orthorhombic La2Pt2InGe3 [Immm, no. 71]
functional: PBEsol
volume: 21.1 Å³ per atom

ThSiTe [P4/nmm]
functional: r²SCAN
volume: 27.1 Å³ per atom

hexagonal U2Co3Ge [P63/mmc, no. 194]
functional: r²SCAN
volume: 14.5 Å³ per atom

rhombohedral Co2PtCu [R-3m, no. 166]
functional: r²SCAN
volume: 12.2 Å³ per atom

rhombohedral Na2SnCl6 [R3, no. 146]
functional: r²SCAN
volume: 26.8 Å³ per atom

cubic Pd3TlH [Pm-3m, no. 221]
functional: r²SCAN
volume: 13.7 Å³ per atom

Sr3(BO3)As [P63/mmc]
functional: r²SCAN
volume: 19.6 Å³ per atom

Ni2GaSb2 [P-3m1]
functional: r²SCAN
volume: 20.4 Å³ per atom